[constrained RPA (on r2SCAN's bands without spin)] SrNbSe₃ (Pnma, no. 62): Hund's coupling J in the frontier d bands by constrained RPA = 0.20 eV, ratio of the cost of moving an electron between two ions to its orbitals' spread by hopping = 0.46, ratio U/W of the frontier d bands by constrained RPA = 0.63, repulsion U in the frontier d bands by constrained RPA = 1.3 eV